DFT results

BEEF-vdW (Quantum ESPRESSO, free layers: 3, k points: 12, layers: 6) run on O-covered Ag(111) under a strain of -4% finished: O adsorption energy at 1/4 ML = -0.36 eV, change in work function at 1/4 ML = 1.7 eV